{"compound": "Sn3GeSe4", "space_group": "Imma", "method": "MACE-MPA-0 (machine-learned potential)", "remark": "doubtful: the cells may differ in a second way, such as a distortion that only some of them made, so their differences needn't come from the stated change", "relative energy vs. P4/mmm ordering [meV atom⁻¹]": -2.585}
{"compound": "CaMgO2", "space_group": "R-3m", "method": "DFT-PBE", "relative energy vs. P4/mmm ordering [meV atom⁻¹]": -72.99}
{"compound": "SnPbS2", "space_group": "Imma", "method": "DFT-r2SCAN", "remark": "doubtful: it includes the strain energy of another functional's geometry", "relative energy vs. P4/mmm ordering [meV atom⁻¹]": -0.034}
{"compound": "NiIr", "space_group": "Fd-3m", "method": "DFT (LDA)", "remark": "doubtful: it includes the strain energy of another functional's geometry", "relative energy vs. P4/mmm ordering [meV atom⁻¹]": 21.70}
{"compound": "ordered Zr0.75Ti0.25N", "space_group": "I4/mmm", "method": "WC", "remark": "doubtful: it includes the strain energy of another functional's geometry", "relative energy vs. P4/mmm ordering [meV atom⁻¹]": 3.027}
{"compound": "ordered Sc0.5Ga0.5N", "space_group": "Fd-3m", "method": "vdW-DF-cx", "remark": "doubtful: it includes the strain energy of another functional's geometry", "relative energy vs. P4/mmm ordering [meV atom⁻¹]": -46.79}
{"compound": "ordered Sc0.5Al0.5N", "space_group": "Fd-3m", "method": "MACE-MPA-0 (machine-learned potential)", "relative energy vs. P4/mmm ordering [meV atom⁻¹]": -129.5}
{"compound": "Mg3ZnO4", "space_group": "I4/mmm", "method": "SevenNet-l3i5 (machine-learned potential)", "relative energy vs. P4/mmm ordering [meV atom⁻¹]": -2.157}
{"compound": "Hf2RuNi", "space_group": "I4/mmm", "method": "PET-OMat-S (machine-learned potential)", "relative energy vs. P4/mmm ordering [meV atom⁻¹]": 22.22}